Simulation summary

* ordered Si0.75Ge0.25S [Cm]: HSE06+D3(BJ) hole mass (harmonic mean over directions) 0.292 m_e, highest zone-centre vibration of the computed cell 600.9 cm⁻¹, energy of mixing from SiS and GeS in the Cmc21 structure 1.068 meV/atom